Simulation summary

According to r²SCAN, Mo2Ni (I4/mcm) (-1.6% biaxial strain in the (001) plane) has a strain component in the direction normal to (001) of 1.580 %.
According to r²SCAN, CrPt2In (P4/mmm) (+2.4% biaxial strain in the (001) plane) has a strain component in the direction normal to (001) of -2.928 %.
According to r²SCAN, BeAg₂SnSe₄ (#121) (+1% biaxial strain in the (001) plane) has a strain component in the direction normal to (001) of -1.125 %.
At the GGA-PBEsol level, MnNi₂As (#123) (-2.4% biaxial strain in the (001) plane) shows a strain component in the direction normal to (001) of 2.273 %.
At the GGA-PBEsol level, WFe₂Ni (#123) (+1.6% biaxial strain in the (001) plane) shows a strain component in the direction normal to (001) of -2.114 %.
At the r²SCAN level, Ta₂WGe₂ (#127) (+1.5% biaxial strain in the (001) plane) shows a strain component in the direction normal to (001) of -1.551 %.
At the r²SCAN level, Ti2MnIr2PdAl2 (P-4m2) (+2.4% biaxial strain in the (001) plane) shows a strain component in the direction normal to (001) of -2.661 %.
At the r²SCAN level, Ta₂Nb₅ (#139) (-2% biaxial strain in the (001) plane) shows a strain component in the direction normal to (001) of 2.263 %.
At the r²SCAN level, Sr₄Au₃Sb (#139) (-2% biaxial strain in the (001) plane) shows a strain component in the direction normal to (001) of 1.553 %.
At the r²SCAN level, ZrNi₂In₅ (#139) (+1.5% biaxial strain in the (001) plane) shows a strain component in the direction normal to (001) of -1.398 %.
According to GGA-PBEsol, fct CoPt (-0.75% biaxial strain in the (001) plane) has a strain component in the direction normal to (001) of 0.771 %.
At the r²SCAN level, Ru2Cu7Al3 (I-4m2) (+2% biaxial strain in the (001) plane) shows a strain component in the direction normal to (001) of -3.403 %.
At the HSE level, ordered Cs₀.₅Na₀.₅Br (#129) (+0.75% biaxial strain in the (001) plane) shows a strain component in the direction normal to (001) of -0.273 %.
According to HSE, K2BaIrO4 (I-4m2) (-1% biaxial strain in the (001) plane) has a strain component in the direction normal to (001) of 0.616 %.
At the HSE level, chalcopyrite CdSnP2 (I-42d) (-1.5% biaxial strain in the (001) plane) shows a strain component in the direction normal to (001) of 1.669 %.
At the GGA-PBEsol level, CoPt₆In (#123) (-0.5% biaxial strain in the (001) plane) (remark: not the ground state) shows a strain component in the direction normal to (001) of 0.647 %.
According to r²SCAN, IrCuZnGa (#119) (+2.4% biaxial strain in the (001) plane) has a strain component in the direction normal to (001) of -3.664 %.
According to r²SCAN, Ta3Ru (P4/mmm) (-1.5% biaxial strain in the (001) plane) has a strain component in the direction normal to (001) of 1.565 %.
According to r²SCAN, Fe₄TiSi₃ (#123) (+1% biaxial strain in the (001) plane) has a strain component in the direction normal to (001) of -0.541 %.
According to r²SCAN, Zr₄MoN₄ (#87) (+1.5% biaxial strain in the (001) plane) has a strain component in the direction normal to (001) of -0.542 %.
At the GGA-PBEsol level, CeSF (#129) (-0.75% biaxial strain in the (001) plane) shows a strain component in the direction normal to (001) of 0.679 %.
According to r²SCAN, Ag₃Cu₄ (#139) (-2% biaxial strain in the (001) plane) has a strain component in the direction normal to (001) of 3.702 %.
At the HSE level, LiSr2AuO4 (P4/mmm) (+1% biaxial strain in the (001) plane) shows a strain component in the direction normal to (001) of -0.350 %.
According to r²SCAN, Sc2TiNbGe2 (P-4m2) (-3% biaxial strain in the (001) plane) has a strain component in the direction normal to (001) of 1.813 %.
At the GGA-PBEsol level, CoPd₂Zn (#99) (+0.75% biaxial strain in the (001) plane) shows a strain component in the direction normal to (001) of -1.222 %.
At the r²SCAN level, AgCu2GaTe4 (I-42m) (+2% biaxial strain in the (001) plane) shows a strain component in the direction normal to (001) of -2.803 %.
At the HSE level, K2NiF4-type Ca2GeO4 (I4/mmm) (-1.5% biaxial strain in the (001) plane) shows a strain component in the direction normal to (001) of 1.092 %.
According to r²SCAN, FeSi₅ (#140) (-3% biaxial strain in the (001) plane) has a strain component in the direction normal to (001) of 1.405 %.
At the r²SCAN level, Ag₂Bi₂ZrO₄Se₂ (#139) (-1.5% biaxial strain in the (001) plane) shows a strain component in the direction normal to (001) of 1.181 %.
According to GGA-PBEsol, FeTi2Ga2 (P4/mbm) (-1.5% biaxial strain in the (001) plane) has a strain component in the direction normal to (001) of 1.514 %.
According to r²SCAN, Pd₂CuGa (#123) (+0.8% biaxial strain in the (001) plane) has a strain component in the direction normal to (001) of -1.095 %.
At the GGA-PBEsol level, Co₂Ni₉As (#123) (-1.6% biaxial strain in the (001) plane) shows a strain component in the direction normal to (001) of 1.841 %.